Computed values

[r2SCAN meta-GGA] Cd2HgTe3 in P-4m2, neutral Te antisite on the Hg site, pure-element reservoirs, 24-atom supercell: formation energy = 1.6 eV
[r2SCAN meta-GGA] Zr4AlAs in P4/mcc, neutral As vacancy, pure-element reservoirs, 24-atom supercell: formation energy = 3.5 eV
[LAK] Pb3Cd3S5Se in P1, neutral S vacancy (site 4 of 5), pure-element reservoirs, 24-atom supercell (remark: doubtful: it includes the strain energy of another functional's geometry): formation energy = 2.5 eV
[SG4] Cu9ZnGa2 in P4/mmm, neutral H interstitial, 48-atom cell, from the pure elements (remark: doubtful: it includes the strain energy of another functional's geometry): formation energy = 0.4 eV
[r2SCAN meta-GGA] TiTaMo2 in P4mm, neutral Ti-on-Mo antisite (8-fold site), 32-atom cell, from the pure elements: formation energy = 0.2 eV
[r2SCAN+rVV10] strontium thioaluminate in Cccm, neutral O interstitial, pure-element reservoirs, 28-atom supercell: formation energy = -1.1 eV
[HSE06 hybrid DFT] La3RhAl3Ge2 in P31m, neutral Ge-on-Al antisite, 27-atom cell, from the pure elements (remark: doubtful: it includes the strain energy of another functional's geometry): formation energy = 0.4 eV
[HSE06 hybrid DFT] Ti8PdSi2Sb4 in C2, neutral Si interstitial, pure-element reservoirs, 30-atom supercell (remark: doubtful: it includes the strain energy of another functional's geometry): formation energy = 1.2 eV
[r2SCAN meta-GGA] Ba6Ni5O15 in R32, neutral Ni vacancy (site 1 of 3), pure-element reservoirs, 26-atom supercell: formation energy = 4.2 eV
[SevenNet-0 (machine-learned potential)] HfZrSnN in P-6m2, neutral Sn antisite on the Zr site, pure-element reservoirs, 32-atom supercell: formation energy = 2.5 eV
[DFT-LDA] Y2H2BrI3 in P3m1, neutral Ar interstitial, pure-element reservoirs, 32-atom supercell (remark: doubtful: it includes the strain energy of another functional's geometry): formation energy = 0.9 eV
[HSE06 hybrid DFT] BaPdP in P213, neutral Ba vacancy, pure-element reservoirs, 24-atom supercell (remark: doubtful: it includes the strain energy of another functional's geometry): formation energy = 3.2 eV